DFT results

formula  space group  case  method  remark  formation energy [eV]
V6MnIn  Pm-3, cubic  neutral In-on-Mn antisite, 32-atom cell, μi = μi(pure element)  hybrid DFT (HSE06)  doubtful: it includes the strain energy of another functional's geometry  -1.98
Y6Se2S3  P-1, triclinic  neutral Se-on-Y antisite (next to 3 S and 3 Se), 33-atom cell, μi = μi(pure element)  DFT (LDA)  doubtful: it includes the strain energy of another functional's geometry  2.76
Zr2TiAl3  P63/mmc, hexagonal  neutral Al-on-Zr antisite, 36-atom cell, μi = μi(pure element)  SevenNet-l3i5 (machine-learned potential)  -  0.34
SnPt3Se8  P-3m1, trigonal  neutral Pt vacancy (site 2 of 2), 36-atom cell, μi = μi(pure element)  r2SCAN+D3(BJ)-ATM+SOC  doubtful: it includes the strain energy of another functional's geometry  3.37
Nb6MoSn  Pm-3, cubic  neutral Nb vacancy, 32-atom cell, μi = μi(pure element)  DFT (PBEsol)  -  3.25
ZrCl  -  neutral Zr vacancy in a sheet, 36-atom cell, Zr-rich  r2SCAN+SOC  doubtful: it includes the strain energy of another functional's geometry  2.77
ZrRu2Si2  I4/mmm  neutral Ru vacancy, 25-atom cell, from the pure elements  optB88-vdW  doubtful: it includes the strain energy of another functional's geometry  1.69
Mg3Zn5O8  R3m  neutral Zn vacancy (site 4 of 5), 48-atom cell, from the pure elements  optB86b-vdW  doubtful: it includes the strain energy of another functional's geometry  5.63
In6NP4As  R3  neutral As-on-In antisite (site 1 of 4), 24-atom cell, from the pure elements  DFT (PBEsol)  -  1.52
GaAlBN3  Cmc21, orthorhombic  neutral N vacancy (site 1 of 3), 24-atom cell, μi = μi(pure element)  r2SCAN+D3(BJ)-ATM  -  5.11
ordered AlP0.5As0.5  R-3m, rhombohedral  neutral As-on-P antisite, 32-atom cell, μi = μi(pure element)  hybrid DFT (HSE06)  doubtful: it includes the strain energy of another functional's geometry  0.25
GaAlP2  P3m1  neutral P vacancy (next to 3 Al and 1 Ga), 36-atom cell, from the pure elements  PBEsol+D3  doubtful: it includes the strain energy of another functional's geometry  4.03
CsGaP  Immm, orthorhombic  neutral Cs vacancy, 30-atom cell, μi = μi(pure element)  DFT (PBEsol)  -  1.84
ordered Hf0.75Ti0.25Bi  Pmmn, orthorhombic  neutral Hf vacancy (next to 5 Bi, 3 Hf and 1 Ti), 32-atom cell, μi = μi(pure element)  MACE-MPA-0 (machine-learned potential)  doubtful: it includes the strain energy of another functional's geometry  1.89
Hf3ZrN2  C2/m  neutral H interstitial, 36-atom cell, from the pure elements  rev-vdW-DF2  doubtful: it includes the strain energy of another functional's geometry  -1.13
ZrCrB  P4/nmm  neutral Cr vacancy, 24-atom cell, from the pure elements  DFT (r2SCAN)  -  2.77